Calculated properties

## the gas-phase dissociative electron attachment e⁻ + SiCl2 → SiCl⁻ + Cl
B2GP-PLYP-D3(BJ)//ωB97X-D3(BJ) results
remark: not checked against measurements
0 K thermochemical threshold energy: 3.22 eV

## dissociative attachment process e + WO(NH2) → O + W(NH2)⁻ in the gas phase
PBE0-D3(BJ)//ωB97X-D3(BJ) results
remark: not checked against measurements
0 K thermochemical threshold energy: 6.83 eV

## BCl2(PH3) + Cl⁻ channel of DEA to gaseous BCl3(PH3)
ωB97M-V//ωB97X-D3(BJ) results
remark: not checked against measurements
0 K thermochemical threshold energy: 0.91 eV

## the gas-phase dissociative electron attachment e⁻ + Co(O)H2 → Co(O)H⁻ + H
B2GP-PLYP-D3(BJ)//ωB97X-D3(BJ) results
remark: not checked against measurements; the double hybrid and the other functionals disagree; spin-contaminated; a species has a lower, rearranged form; the neutral has a lower form
0 K thermochemical threshold energy: -1.84 eV